Calculated properties

[PBEsol] ZrMoN2 in P-3m1, +3% biaxial strain in the (11-20) plane, other dimensions held: density of states within about 0.2 eV of the Fermi energy = 0.324 states/eV per atom, strain energy E_s = 44.15 meV/atom, average in-plane stress (tensile positive) = 20.35 GPa
[r2SCAN] Pd4AuAgSn4 in Pm, +1.5% shear strain between [100] and [010]: density of states within about 0.2 eV of the Fermi energy = 0.327 states/eV per atom, strain energy E_s = 0.227 meV/atom, shear stress σ_s = 0.258 GPa
[optB88-vdW] Ti2MoIrSi4 in Pm, -4.5% biaxial strain in the (001) plane (remark: doubtful: the average over energy may be far from the value at the Fermi level itself, and can even change the other way): density of states within about 0.2 eV of the Fermi energy = 0.492 states/eV per atom
[r2SCAN] TaCrAlC in P-3m1, at 20 GPa: density of states within about 0.2 eV of the Fermi energy = 0.326 states/eV per atom
[PBEsol] Na6CS in R-3m: density of states within about 0.2 eV of the Fermi energy = 0.161 states/eV per atom
[LDA] orthorhombic platinum monosilicide in Pnma, at 3 GPa: density of states within about 0.2 eV of the Fermi energy = 0.225 states/eV per atom
[PBE] TiMo3N4 in P-6m2, -0.75% biaxial strain in the (0001) plane: density of states within about 0.2 eV of the Fermi energy = 0.441 states/eV per atom, strain energy E_s = 2.316 meV/atom, average in-plane stress (tensile positive) = -4.909 GPa
[PBE] MgCu3S4 in P4mm, at 16 GPa: density of states within about 0.2 eV of the Fermi energy = 0.311 states/eV per atom
[PBEsol] CoNiCu4 in R-3m: density of states within about 0.2 eV of the Fermi energy = 1.184 states/eV per atom, spin polarization around the Fermi energy = -55.18 %, maximum local spin moment = 1.427 Bohr magnetons
[PBE+D3(BJ)] 2H-tantalum disulphide: density of states within about 0.2 eV of the Fermi energy = 0.748 states/eV per atom
[MS2] HfMoN2 in P-6m2, +4.5% shear strain between [11-20] and [1-100]: density of states within about 0.2 eV of the Fermi energy = 0.422 states/eV per atom, Fermi-surface average of v_F = 4.671 10⁵ m/s
[PBE] TiTaCu2 in Fm-3m: density of states within about 0.2 eV of the Fermi energy = 1.161 states/eV per atom, Fermi-surface average of v_F = 1.998 10⁵ m/s, VRH shear modulus G = 29.54 GPa, E_VRH = 83.42 GPa, stiffness matrix element C11 = 171.6 GPa, stiffness matrix element C12 = 151.3 GPa
[LDA] Ba2SnPbO6 in P4/mmm, at 12 GPa: density of states within about 0.2 eV of the Fermi energy = 0.013 states/eV per atom
[LDA] Co3NiSi4 in R3, +3% uniaxial strain along [1-100]: density of states within about 0.2 eV of the Fermi energy = 0.402 states/eV per atom
[WC] Mn2P (dimanganese phosphide) in P-62m, spins ferromagnetic (remark: doubtful: the average over energy may be far from the value at the Fermi level itself, and can even change the other way): density of states within about 0.2 eV of the Fermi energy = 0.919 states/eV per atom
[LDA] ZrMoS3Te in P3m1: density of states within about 0.2 eV of the Fermi energy = 0.624 states/eV per atom